{"formula": "Co₃Fe₄Ni", "sg": "Pmm2", "case": "ε_biax = +2% in the (010) plane", "xc": "DFT (PBEsol)", "calculated band gap [eV]": 0.0}
{"formula": "O₈SiSn₂Ti", "sg": "P3m1", "xc": "HSEsol", "calculated band gap [eV]": 4.8}